DFT results

| compound | space group | case | functional | lowest zone-centre optic mode frequency (negative when imaginary) [cm-1] | directionally averaged lattice thermal conductivity κL at 300 K [W/m·K] | κl,avg (300 K, no isotope scattering) [W/m·K] |
|---|---|---|---|---|---|---|
| Al3 As1 B1 P3 | #25 | (001)-plane biaxial strain: -0.5% | PBEsol | 83.50 | 30.67 | 30.77 |